Relaxed structures from a DFT study of the aqueous cleavage of the Si-N bond of Si(NH2)F2-N(SiH3)2 (a cluster model of silicon nitride) by H2PO4⁻; 3 further explicit waters

They can include metastable forms and fragments. Learned potentials proposed many of the starting structures.

The reactants' complex (2 F, 16 H, 2 N, 7 O, 1 P and 3 Si atoms, charge -1, singlet), relaxed in B3LYP-D4 in a continuum of water:
31
pbc="F F F"
N 1.108 1.514 -1.019
Si 1.256 2.073 0.573
F 0.302 3.357 0.741
F 2.722 2.675 0.864
N 0.824 0.933 1.75
Si -0.641 1.116 2.714
Si 1.843 -0.46 2.094
O -3.66 -0.147 -0.789
P -2.244 -0.234 -1.254
O -1.654 1.256 -1.341
O -2.27 -0.751 -2.772
O -1.285 -1.091 -0.452
O 1.19 -1.422 -1.348
O -1.937 -2.479 1.772
O 0.167 -1.03 -3.833
H 1.366 0.534 -1.19
H 1.463 2.105 -1.774
H -1.833 1.248 1.849
H -0.546 2.302 3.598
H -0.738 -0.108 3.543
H 1.09 -1.718 1.893
H 2.313 -0.408 3.499
H 3.003 -0.399 1.176
H -0.658 1.324 -1.28
H -1.365 -0.845 -3.193
H 1.605 -2.235 -1.027
H 0.277 -1.388 -0.946
H -1.165 -2.381 2.348
H -1.709 -1.952 0.964
H 0.502 -0.181 -4.159
H 0.674 -1.207 -3.001

The products' complex (2 F, 16 H, 2 N, 7 O, 1 P and 3 Si atoms, charge -1, singlet), relaxed in B3LYP-D4 in a continuum of water:
31
pbc="F F F"
N 0.5 3.113 -1.13
Si 0.88 1.828 0.268
F 1.22 0.747 1.538
F 0.736 3.06 1.329
N 0.587 -1.759 -0.527
Si 1.884 -2.332 0.467
Si 0.344 -1.985 -2.228
O -2.335 1.544 1.5
P -2.087 1.299 -0.063
O -0.506 0.996 -0.131
O -2.776 0.047 -0.525
O -2.38 2.587 -0.768
O -1.092 -0.424 2.801
O -2.036 -2.182 0.876
O 2.3 1.507 -0.508
H 0.155 -0.89 -0.193
H -0.496 3.38 -1.095
H 2.286 -3.666 -0.041
H 3.084 -1.449 0.441
H 1.431 -2.446 1.874
H 1.04 -3.232 -2.627
H 0.882 -0.857 -3.036
H -1.104 -2.103 -2.533
H 0.66 2.715 -2.061
H -1.194 -2.395 0.429
H -1.379 -1.149 2.192
H -0.209 -0.165 2.478
H -1.952 0.814 2.073
H -2.375 -1.412 0.35
H 1.066 3.964 -1.069
H 2.869 0.848 -0.083

An intermediate (2 F, 16 H, 2 N, 7 O, 1 P and 3 Si atoms, charge -1, singlet), relaxed in B3LYP-D4 in a continuum of water:
31
pbc="F F F"
N -0.055 -1.327 -0.213
Si 0.193 -0.016 1.074
F 1.677 -0.759 1.422
F -1.3 0.675 0.521
N -0.439 -0.277 2.664
Si -2.086 0.191 3.035
Si 0.593 -1.012 3.874
O 3.066 0.665 -3.866
P 2.056 0.65 -2.767
O 2.828 1.066 -1.419
O 1.004 1.83 -3.017
O 1.294 -0.638 -2.519
O -1.476 1.394 -2.188
O -1.208 -1.035 -3.471
O 1.025 1.347 0.568
H 0.313 -2.237 0.083
H -1.035 -1.459 -0.482
H -2.313 1.65 2.891
H -2.34 -0.159 4.454
H -3.082 -0.538 2.214
H 0.971 -2.404 3.53
H -0.172 -1.061 5.145
H 1.823 -0.224 4.126
H 0.469 -1.068 -1.095
H -1.259 -0.954 -4.435
H 2.223 1.171 -0.637
H -1.514 1.191 -1.234
H 0.084 1.679 -2.639
H -1.557 0.518 -2.637
H -0.247 -0.936 -3.249
H 0.466 2.079 0.267

An intermediate (2 F, 16 H, 2 N, 7 O, 1 P and 3 Si atoms, charge -1, singlet), relaxed in B3LYP-D4 in a continuum of water:
31
pbc="F F F"
N 0.868 0.847 -1.8
Si 0.451 0.937 0.091
F 0.762 2.6 0.005
F 0.382 1.046 1.804
N -1.314 1.107 -0.191
Si -2.317 -0.291 -0.018
Si -1.969 2.673 -0.51
O 0.49 -2.815 1.621
P 1.193 -2.106 0.373
O 1.051 -3.044 -0.792
O 2.608 -1.689 0.743
O 0.356 -0.8 0.127
O 0.12 -1.774 -3.003
O 0.194 -1.01 3.554
O 2.377 0.777 0.329
H 0.546 -0.037 -2.231
H 1.872 0.918 -1.985
H -2.183 -0.968 1.297
H -2.133 -1.313 -1.081
H -3.737 0.15 -0.115
H -3.422 2.548 -0.797
H -1.35 3.312 -1.703
H -1.835 3.627 0.623
H 0.424 1.612 -2.314
H 0.956 -0.956 4.151
H 2.723 1.355 1.027
H 0.438 -2.28 -2.21
H 0.4 -2.202 2.409
H -0.846 -1.812 -2.941
H 0.261 -0.216 2.979
H 2.636 -0.196 0.562

An intermediate (2 F, 16 H, 2 N, 7 O, 1 P and 3 Si atoms, charge -1, singlet), relaxed in B3LYP-D4 in a continuum of water:
31
pbc="F F F"
N 1.996 1.763 0.288
Si 0.269 1.005 -0.103
F -0.155 2.422 -0.96
F -0.287 1.725 1.334
N -1.564 0.309 -0.384
Si -1.613 -1.068 -1.548
Si -2.811 1.571 -0.685
O 2.428 -0.081 2.44
P 1.403 -1.067 1.934
O 0.634 -0.474 0.708
O 2.144 -2.342 1.28
O 0.424 -1.604 2.949
O -2.111 -1.02 2.137
O 2.704 -1.665 -1.267
O 0.827 0.263 -1.578
H -1.795 -0.121 0.543
H 1.942 2.761 0.504
H -2.975 -1.643 -1.403
H -1.48 -0.558 -2.925
H -0.63 -2.105 -1.204
H -4.127 0.915 -0.49
H -2.702 2.018 -2.087
H -2.676 2.681 0.273
H 2.393 1.28 1.115
H 3.572 -1.253 -1.393
H -2.57 -1.859 1.982
H 2.044 -0.937 -1.423
H -1.202 -1.276 2.449
H 2.444 -2.142 0.348
H 2.66 1.653 -0.483
H 0.813 0.847 -2.349

An intermediate (2 F, 16 H, 2 N, 7 O, 1 P and 3 Si atoms, charge -1, singlet), relaxed in B3LYP-D4 in a continuum of water:
31
pbc="F F F"
N 2.47 0.853 -1.114
Si 1.009 0.142 -0.201
F 0.658 1.764 0.208
F 1.539 -1.392 -0.725
N 1.077 -0.33 1.467
Si 1.331 -2.016 1.861
Si 0.883 0.884 2.712
O -2.366 1.184 -0.176
P -1.672 0.831 -1.465
O -0.35 -0.014 -1.148
O -2.533 -0.238 -2.286
O -1.347 1.954 -2.408
O -2.819 -0.855 1.499
O 1.197 2.199 -3.242
O -3.037 -2.367 -0.758
H 3.131 0.149 -1.458
H 2.996 1.525 -0.543
H 0.336 -2.901 1.209
H 2.696 -2.494 1.534
H 1.153 -2.163 3.328
H -0.467 1.496 2.725
H 1.903 1.957 2.62
H 1.075 0.21 4.02
H -2.749 -1.06 -1.752
H -2.61 -0.056 0.94
H -2.019 -1.019 2.02
H -2.297 -2.991 -0.818
H 0.244 2.142 -2.958
H 1.395 3.147 -3.278
H -2.939 -1.934 0.129
H 2.112 1.393 -1.943

An intermediate (2 F, 16 H, 2 N, 7 O, 1 P and 3 Si atoms, charge -1, singlet), relaxed in B3LYP-D4 in a continuum of water:
31
pbc="F F F"
N 0.162 0.79 -1.88
Si -0.301 -0.428 -0.722
F 0.872 -1.507 -1.366
F -1.451 0.697 -0.039
N -1.56 -1.635 -0.876
Si -3.198 -1.229 -0.438
Si -1.129 -3.225 -1.448
O 0.518 -0.371 0.773
P 1.888 -0.759 1.412
O 3.022 -0.277 0.421
O 1.974 0.146 2.699
O 2.059 -2.188 1.751
O -1.159 2.619 1.85
O 2.298 2.028 -0.615
O 1.577 2.617 2.033
H -0.518 1.519 -2.084
H 1.517 1.673 -1.144
H -3.75 -0.1 -1.227
H -4.049 -2.411 -0.733
H -3.369 -0.933 1.007
H -2.359 -4.059 -1.427
H -0.633 -3.236 -2.847
H -0.136 -3.909 -0.583
H 1.828 1.14 2.502
H 0.589 2.678 1.998
H -1.567 2.295 2.667
H -1.295 1.899 1.197
H 2.865 2.505 -1.24
H 2.865 0.631 0.012
H 1.852 2.57 1.09
H 0.589 0.461 -2.744

An intermediate (2 F, 16 H, 2 N, 7 O, 1 P and 3 Si atoms, charge -1, singlet), relaxed in B3LYP-D4 in a continuum of water:
31
pbc="F F F"
N -0.524 1.858 0.062
Si -0.506 0.796 1.44
F -1.871 1.546 2.115
F 0.403 1.151 2.754
N -1.258 -0.771 1.391
Si -0.376 -2.246 1.666
Si -2.991 -0.86 1.202
O 1.011 -0.43 -1.794
P -0.257 -0.601 -2.612
O -0.154 -0.565 -4.098
O -1.33 0.469 -2.121
O -0.9 -2.037 -2.24
O 3.214 1.524 0.751
O 2.575 1.801 -1.874
O 1.086 0.005 0.749
H 0.369 2.132 -0.346
H -1.072 0.983 -1.28
H 0.199 -2.807 0.413
H 0.706 -2.08 2.661
H -1.338 -3.25 2.19
H -3.312 -2.189 0.62
H -3.474 0.182 0.268
H -3.733 -0.743 2.483
H -1.129 2.676 0.135
H 2.008 0.992 -1.949
H 3.133 1.68 -0.226
H 4.058 1.062 0.872
H 1.044 -0.224 -0.242
H 3.263 1.695 -2.548
H -0.777 -2.287 -1.308
H 1.934 0.54 0.865

An intermediate (2 F, 16 H, 2 N, 7 O, 1 P and 3 Si atoms, charge -1, singlet), relaxed in B3LYP-D4 in a continuum of water:
31
pbc="F F F"
N 0.254 0.595 -2.079
Si 0.535 0.948 -0.178
F 0.714 2.602 -0.572
F 0.915 1.288 1.48
N -1.26 1.147 0.084
Si -2.231 -0.229 0.46
Si -1.921 2.737 0.012
O 0.906 -2.501 1.941
P 1.192 -2.069 0.451
O 0.886 -3.222 -0.443
O 2.698 -1.61 0.378
O 0.355 -0.807 0.148
O 0.787 -0.423 3.516
O -0.166 -2.28 -2.799
O 2.275 0.685 -0.495
H 0.084 -0.403 -2.293
H 1.064 0.881 -2.633
H -2.248 -1.274 -0.598
H -3.644 0.226 0.595
H -1.902 -0.893 1.749
H -3.37 2.681 0.348
H -1.837 3.36 -1.339
H -1.311 3.691 0.977
H -0.552 1.114 -2.435
H 0.222 -2.682 -1.984
H 2.711 -0.628 0.022
H 0.873 -1.73 2.6
H -0.086 -0.374 3.934
H 0.781 0.275 2.819
H 0.451 -2.512 -3.508
H 2.824 1.408 -0.161
